First-principles data

Crystal, System, Method, Remark, ¹¹⁵In quadrupolar coupling constant C_Q [MHz]
In2O3 (amorphous), "In atom (bonded to 5 O at 2.03 to 2.31 Å), pristine structure from quench run 6", LAK on r2SCAN geometries, "such values missed their lab check, which had only other elements; a learned potential made the glass; the sign means little, as η is near 1", -161